Simulation summary

Task: estimate the MACE-MPA-0 (machine-learned potential) result for Sc3Ga2B4Al3N12 in P3 (remark: doubtful: the cell and its end members may not have kept one structure).
Answer: ΔH_mix relative to ScGa2AlN4 (P3m1) and ScB2AlN4 (P3m1) -16.12 meV/atom